{"formula": "Na3Gd2(BO3)3", "sg": "Amm2, no. 38", "xc": "r²SCAN", "hole effective mass along a [m0]": 1.4, "hole effective mass along the c axis [m0]": 3.9, "effective mass of holes in the b direction [m0]": 7.3}